Calculated properties

AgPt2Sc4Zn (space group R-3m) by r2SCAN+SOC (remark: doubtful: it includes the strain energy of another functional's geometry) -> formation energy -0.87 eV/atom
BiNi2O8Sb (space group Imm2) by HSE (remark: doubtful: it includes the strain energy of another functional's geometry) -> formation energy -0.99 eV/atom
FeGaV (space group I4mm) by r²SCAN -> formation energy -0.05 eV/atom
AuRh2Zr2 (space group P4/mbm) by optB86b-vdW (remark: doubtful: it includes the strain energy of another functional's geometry) -> formation energy -0.72 eV/atom
Pt8W (space group I4/mmm) by r²SCAN -> formation energy -0.21 eV/atom
TiRu2Si (space group Fm-3m) by PET-MAD-S 1.6 (machine-learned potential) -> formation energy -0.98 eV/atom
SeTe3W2 (space group Cm) by r2SCAN+SOC (remark: doubtful: it includes the strain energy of another functional's geometry) -> formation energy -0.17 eV/atom
IrWO4 (space group I41md) by SCAN (remark: doubtful: it includes the strain energy of another functional's geometry) -> formation energy -1.45 eV/atom
Cu2MgSe3SiTe (space group Cm) by HSE -> formation energy -0.61 eV/atom
CoPdSi4 (space group R-3m) by GAM (remark: doubtful: it includes the strain energy of another functional's geometry) -> formation energy -0.37 eV/atom
Pb3Si4Zn5 (space group P-43m) by rSCAN (remark: doubtful: it includes the strain energy of another functional's geometry) -> formation energy 0.38 eV/atom
ZrAu2Ga (space group Fm-3m) by GAM -> formation energy -0.34 eV/atom